Computed values

pyrite-type nickel disulfide (space group #205), (001) facet, film 11.0 angstroms in thickness
functional: PBEsol
surface energy γ: 0.34 J/m^2

Na3ClI2 (space group #164), (11-20) facet, film 8.8 angstroms in thickness
functional: WC
remark: doubtful: it includes the strain energy of another functional's geometry
surface energy γ: 0.20 J/m^2

ZrTiSi4 (space group Amm2), (010) surface, 7.2 Å film
functional: LDA
remark: doubtful: it includes the strain energy of another functional's geometry
surface energy γ: 2.32 J/m^2

lithium gallium oxide (space group #141), (001) facet, film 6.4 angstroms in thickness
functional: LDA
remark: doubtful: it includes the strain energy of another functional's geometry
surface energy γ: 1.39 J/m^2

InS (space group Pnnm), (010) surface, 16.0 Å film
functional: MACE-MPA-0 (machine-learned potential)
surface energy γ: 0.64 J/m^2

beta-Ag2Te (space group P21/c), (010) surface, 9.1 Å film
functional: SevenNet-l3i5 (machine-learned potential)
surface energy γ: 0.11 J/m^2

TaNbC2 (space group #123), (110) facet, film 11.1 angstroms in thickness
functional: PET-OMat-S (machine-learned potential)
surface energy γ: 1.17 J/m^2

InGaPSb (space group #156), (11-20) facet, film 8.4 angstroms in thickness
functional: PET-OMAD-S (machine-learned potential)
surface energy γ: 0.28 J/m^2